tetragonal SrTiO3 [I4/mcm], Mg on Ti's site, charge -1, spin 1/2, about C1 symmetry, nucleus: O with 2 Ti at 1.90 to 2.06 Å and 4 Sr at 2.75 to 2.79 Å, 5.18 Å from the atom with the most spin
functional: HSE06
remark: this charge is never the stable one; some of the distortion may be the host's own
isotropic ¹⁷O hyperfine constant A_iso: -5.46 MHz
oxygen-17 anisotropic hyperfine constant b, defined by A∥ = a + 2b: -6.21 MHz
Voronoi spin population of the atom: 0.036 electrons
local s-channel spin population (PAW-sphere projection): 0.001 electrons
p-projected spin magnetization within the atom's PAW sphere: 0.033 electrons

alpha-quartz silica, pair made of a carbon-for-silicon substitution and the oxygen vacancy, charge -1, spin 1/2, about C1 symmetry, nucleus: O with 1 C at 1.38 Å and 1 Si at 1.64 Å, 1.38 Å from the atom with the most spin
functional: HSE06
isotropic ¹⁷O hyperfine constant A_iso: -25.1 MHz
oxygen-17 anisotropic hyperfine constant b, defined by A∥ = a + 2b: -12.8 MHz
¹⁷O quadrupole coupling constant: -9.72 MHz
electric field gradient asymmetry parameter: 0.30
Voronoi spin population of the atom: 0.072 electrons
local s-channel spin population (PAW-sphere projection): 0.003 electrons

α-Al2O3 [R-3c], Ga on Al's site, charge +1, spin 1/2, about C1 symmetry, nucleus: O with 4 Al at 1.89 to 2.08 Å, 2.4 Å from the atom with the most spin
functional: r2SCAN on HSE06 geometries
remark: in a test radical the isotropic part was over 25% off the all-electron value
isotropic ¹⁷O hyperfine constant A_iso: -44.3 MHz
oxygen-17 anisotropic hyperfine constant b, defined by A∥ = a + 2b: -47.3 MHz

bixbyite In2O3 [Ia-3], Sn on In's site next to a vacancy of In, charge -1, spin 1/2, on the In site with 6 O at a mean 2.18 Å and the In site with 6 O at a mean 2.19 Å, about C1 symmetry, nucleus: O with 3 In at 2.10 to 2.13 Å, 3.04 Å from the atom with the most spin
functional: r2SCAN on HSE06 geometries
remark: this charge is never the stable one; in a test radical the isotropic part was over 25% off the all-electron value
isotropic ¹⁷O hyperfine constant A_iso: -17.9 MHz
oxygen-17 anisotropic hyperfine constant b, defined by A∥ = a + 2b: -14.6 MHz

tetragonal hafnium silicate [I41/amd], silicon-on-hafnium antisite, charge -1, spin 1/2, about C1 symmetry, nucleus: O with 2 Si at 1.67 to 1.78 Å and 1 Hf at 2.22 Å, 1.78 Å from the atom with the most spin
functional: HSE06
isotropic ¹⁷O hyperfine constant A_iso: -19.9 MHz
oxygen-17 anisotropic hyperfine constant b, defined by A∥ = a + 2b: -6.00 MHz
¹⁷O quadrupole coupling constant: 4.39 MHz
electric field gradient asymmetry parameter: 0.55
Voronoi spin population of the atom: 0.033 electrons
local s-channel spin population (PAW-sphere projection): 0.002 electrons

monoclinic HfO2 [P21/c], W on Hf's site, charge +1, spin 1/2, about C1 symmetry, nucleus: O with 1 W at 1.91 Å and 2 Hf at 2.15 to 2.19 Å, 1.91 Å from the atom with the most spin
functional: PBEsol on HSE06 geometries
isotropic ¹⁷O hyperfine constant A_iso: 3.55 MHz
oxygen-17 anisotropic hyperfine constant b, defined by A∥ = a + 2b: -5.57 MHz
¹⁷O quadrupole coupling constant: 2.48 MHz
Voronoi spin population of the atom: 0.036 electrons

periclase (magnesium oxide), oxygen divacancy, charge +1, spin 1/2, about D2h symmetry, nucleus: O with 6 Mg at 2.09 to 2.13 Å, 2.09 Å from the atom with the most spin, mean of 8 alike
functional: HSE06
isotropic ¹⁷O hyperfine constant A_iso: -9.17 MHz
oxygen-17 anisotropic hyperfine constant b, defined by A∥ = a + 2b: -2.23 MHz
¹⁷O quadrupole coupling constant: -0.46 MHz
electric field gradient asymmetry parameter: 0.65
Voronoi spin population of the atom: 0.014 electrons
local s-channel spin population (PAW-sphere projection): 0.001 electrons

tetragonal germanium dioxide, germanium vacancy, charge -2, spin 1, about Ci symmetry, nucleus: O with 3 Ge at 1.88 to 1.93 Å, 2.48 Å from the atom with the most spin, mean of 2 alike
functional: r2SCAN on HSE06 geometries
remark: in a test radical the isotropic part was over 25% off the all-electron value
isotropic ¹⁷O hyperfine constant A_iso: -8.95 MHz
oxygen-17 anisotropic hyperfine constant b, defined by A∥ = a + 2b: -7.69 MHz